Task: estimate the r2SCAN result for the 197Au Mössbauer parameters of Al3Au2Y (#191).
Answer: electric quadrupole splitting at the gold nucleus -1.87 mm/s, EFG Vzz (Au) -17.7 ×10²¹ V/m² and quadrupole asymmetry parameter for gold 0.00

Q: What does r2SCAN+rVV10 give for the 197Au Mössbauer parameters of AuRbSe2 (#127)?
A: The electric quadrupole splitting at the gold nucleus is 2.31 mm/s, the EFG Vzz (Au) is 21.2 ×10²¹ V/m² and the quadrupole asymmetry parameter for gold is 0.44.

Q: What does r2SCAN give for the 197Au Mössbauer parameters of AuNb3Zn (#198)?
A: The electric quadrupole splitting at the gold nucleus is -1.33 mm/s, the EFG Vzz (Au) is -12.5 ×10²¹ V/m² and the quadrupole asymmetry parameter for gold is 0.00.

Task: estimate the r2SCAN result for the 193Ir Mössbauer parameters of BiGaIr2Nb2 (#122).
Answer: electric quadrupole splitting at the iridium nucleus -2.85 mm/s, EFG Vzz (Ir) -16.9 ×10²¹ V/m² and quadrupole asymmetry parameter for iridium 0.77

Q: What does r2SCAN give for the 193Ir Mössbauer parameters of Au3IrSn4Sr2 (#115)?
A: The electric quadrupole splitting at the iridium nucleus is -0.49 mm/s, the EFG Vzz (Ir) is -3.15 ×10²¹ V/m² and the quadrupole asymmetry parameter for iridium is 0.00.

Task: estimate the r2SCAN result for the 193Ir Mössbauer spectrum of TiCoIrZn (F-43m).
Answer: electric quadrupole splitting at the iridium nucleus -0.27 mm/s, EFG Vzz (Ir) -1.75 ×10²¹ V/m² and quadrupole asymmetry parameter for iridium 0.00

Q: What does r2SCAN give for the 193Ir Mössbauer parameters of Al6IrSi2 (#189)?
A: The electric quadrupole splitting at the iridium nucleus is 2.97 mm/s, the EFG Vzz (Ir) is 19.2 ×10²¹ V/m² and the quadrupole asymmetry parameter for iridium is 0.00.

Q: What does r2SCAN give for the 197Au Mössbauer parameters of AgAu2Cu2Zn2 (#12)?
A: The electric quadrupole splitting at the gold nucleus is -0.11 mm/s, the EFG Vzz (Au) is -0.93 ×10²¹ V/m² and the quadrupole asymmetry parameter for gold is 0.73.

Task: estimate the r2SCAN result for the 193Ir Mössbauer parameters of CrIrRh (#107).
Answer: electric quadrupole splitting at the iridium nucleus 0.84 mm/s, EFG Vzz (Ir) 5.30 ×10²¹ V/m² and quadrupole asymmetry parameter for iridium 0.42

Task: estimate the r2SCAN result for the 197Au Mössbauer spectrum of BaAuAl2 (R-3m).
Answer: electric quadrupole splitting at the gold nucleus 2.09 mm/s, EFG Vzz (Au) 19.7 ×10²¹ V/m² and quadrupole asymmetry parameter for gold 0.00

Q: What does r2SCAN give for the 197Au Mössbauer spectrum of Sc6AuP2Se3 (C2/m)?
A: The electric quadrupole splitting at the gold nucleus is 1.60 mm/s, the EFG Vzz (Au) is 13.5 ×10²¹ V/m² and the quadrupole asymmetry parameter for gold is 0.84.

Task: estimate the r2SCAN result for the 197Au Mössbauer parameters of AuMg4PdRh2 (#166).
Answer: electric quadrupole splitting at the gold nucleus 0.11 mm/s, EFG Vzz (Au) 1.03 ×10²¹ V/m² and quadrupole asymmetry parameter for gold 0.00

Q: What does r2SCAN give for the 193Ir Mössbauer spectrum of InTiIrO6 (P42nm)?
A: The electric quadrupole splitting at the iridium nucleus is 3.45 mm/s and the EFG Vzz (Ir) is 22.4 ×10²¹ V/m².

Q: What does r2SCAN give for the 197Au Mössbauer parameters of AuIr2Zn8 (#65)?
A: The electric quadrupole splitting at the gold nucleus is -1.89 mm/s, the EFG Vzz (Au) is -17.8 ×10²¹ V/m² and the quadrupole asymmetry parameter for gold is 0.05.

Q: What does r2SCAN give for the 197Au Mössbauer spectrum of Mg5Au2Zn (Pbam)?
A: The electric quadrupole splitting at the gold nucleus is -0.66 mm/s, the EFG Vzz (Au) is -5.99 ×10²¹ V/m² and the quadrupole asymmetry parameter for gold is 0.50.

Task: estimate the r2SCAN result for the 197Au Mössbauer parameters of AuIn2Pd6 (#12).
Answer: electric quadrupole splitting at the gold nucleus -0.27 mm/s, EFG Vzz (Au) -2.36 ×10²¹ V/m² and quadrupole asymmetry parameter for gold 0.65

Task: estimate the r2SCAN result for the 197Au Mössbauer parameters of Au2In3Y2 (#12).
Answer: electric quadrupole splitting at the gold nucleus -1.04 mm/s, EFG Vzz (Au) -8.72 ×10²¹ V/m² and quadrupole asymmetry parameter for gold 0.90

Task: estimate the r2SCAN+rVV10 result for the 193Ir Mössbauer parameters of IrLa4RhTe2 (#10).
Answer: electric quadrupole splitting at the iridium nucleus -1.59 mm/s, EFG Vzz (Ir) -10.2 ×10²¹ V/m² and quadrupole asymmetry parameter for iridium 0.30

Task: estimate the r2SCAN result for the 197Au Mössbauer parameters of Au2Ga8Rh (#12).
Answer: electric quadrupole splitting at the gold nucleus 0.78 mm/s, EFG Vzz (Au) 7.34 ×10²¹ V/m² and quadrupole asymmetry parameter for gold 0.07

Q: What does r2SCAN give for the 193Ir Mössbauer parameters of Ca3Ga3Ir2 (#62)?
A: The electric quadrupole splitting at the iridium nucleus is -2.10 mm/s, the EFG Vzz (Ir) is -13.0 ×10²¹ V/m² and the quadrupole asymmetry parameter for iridium is 0.55.

Task: estimate the r2SCAN+rVV10 result for the 197Au Mössbauer parameters of AuBiSn2 (#63).
Answer: electric quadrupole splitting at the gold nucleus -1.74 mm/s, EFG Vzz (Au) -14.9 ×10²¹ V/m² and quadrupole asymmetry parameter for gold 0.80

Task: estimate the r2SCAN result for the 197Au Mössbauer spectrum of AuIn2 (C2/m).
Answer: electric quadrupole splitting at the gold nucleus -1.08 mm/s, EFG Vzz (Au) -9.45 ×10²¹ V/m² and quadrupole asymmetry parameter for gold 0.68

Task: estimate the r2SCAN result for the 197Au Mössbauer parameters of AsAuSc4Te2 (#10).
Answer: electric quadrupole splitting at the gold nucleus -2.87 mm/s, EFG Vzz (Au) -27.0 ×10²¹ V/m² and quadrupole asymmetry parameter for gold 0.00

Task: estimate the r2SCAN result for the 197Au Mössbauer parameters of AuCu4Zn3 (#51).
Answer: electric quadrupole splitting at the gold nucleus 0.31 mm/s